Calculated properties

According to AM05, Cd at the Ag position (Cd(Ag)) in chalcopyrite AgGaSe2 (substitution level 1/8) has a calculated largest Eg near the Fermi energy of 0.221 eV and a calculated gap between the highest occupied and lowest unoccupied levels of 0.000 eV. Experiment gives undoped AgGaSe2 (I-42d) a band gap of 1.8 eV.
At the DD-RSH-CAM level, UH2O4 [Cmce] shows a calculated largest Eg near the Fermi energy of 5.904 eV and a calculated gap between the highest occupied and lowest unoccupied levels of 5.904 eV.
At the DFT (r2SCAN) level, a neutral native Cl interstitial (Cl(i)) in K3YCl6 [R-3] (cell size N_atoms = 30) shows a calculated largest Eg near the Fermi energy of 4.501 eV and a calculated gap between the highest occupied and lowest unoccupied levels of 1.048 eV.
According to hybrid DFT (HSE06), Ge8Ru2AsP7 [P1] (close pair) has a calculated largest Eg near the Fermi energy of 1.891 eV and a calculated gap between the highest occupied and lowest unoccupied levels of 1.891 eV.
At the DFT (r2SCAN) level, Zn at the Si position (Zn(Si)) (site 4 of 4) in 8H-SiC (3.12% Zn doping) (remark: doubtful: the moment doesn't fit the electron count, so bands are partly filled on this k-mesh) shows a calculated largest Eg near the Fermi energy of 1.170 eV and a calculated gap between the highest occupied and lowest unoccupied levels of 0.000 eV. In the lab, undoped SiC (8H, P63mc) shows a band gap of 2.86 eV (indirect, exciton gap).
According to hybrid DFT (HSE06), Sc3In2GaN6 [P-3m1] has a calculated largest Eg near the Fermi energy of 1.692 eV and a calculated gap between the highest occupied and lowest unoccupied levels of 1.692 eV.
At the hybrid DFT (HSE06) level, CaTiF6 [Fm-3m] shows a calculated largest Eg near the Fermi energy of 6.990 eV and a calculated gap between the highest occupied and lowest unoccupied levels of 6.990 eV.
At the AM05 level, Cs2BiCl5 [I4mm] shows a calculated largest Eg near the Fermi energy of 3.354 eV and a calculated gap between the highest occupied and lowest unoccupied levels of 3.354 eV.
According to DFT (PBEsol), Bi substituting for Sb (site 2 of 2) in Al5As2Sb3 [Cm] (1 in 9) has a calculated largest Eg near the Fermi energy of 0.620 eV and a calculated gap between the highest occupied and lowest unoccupied levels of 0.620 eV.
At the DFT (r2SCAN) level, a neutral Se vacancy in W3MoS6Se2 [P-6m2] (36-atom cell) shows a calculated largest Eg near the Fermi energy of 0.267 eV and a calculated gap between the highest occupied and lowest unoccupied levels of 0.267 eV.
At the DD-r2SCANH level, Hg at the Al position (Hg(Al)) (site 2 of 3) in ScIn2Al3N6 [Cm] (substitution level 1/9) shows a calculated largest Eg near the Fermi energy of 1.391 eV, a calculated gap between the highest occupied and lowest unoccupied levels of 0.844 eV, a M_tot per cell of 1 Bohr magnetons and a max. atomic spin moment ms of 0.382 Bohr magnetons.
At the DD-RSH-CAM level, MgZn3Sn2SO7 [P1] (far configuration) (remark: doubtful: the cells may differ in a second way, such as a distortion that only some of them made, so their differences needn't come from the stated change) shows a calculated largest Eg near the Fermi energy of 3.596 eV and a calculated gap between the highest occupied and lowest unoccupied levels of 3.596 eV.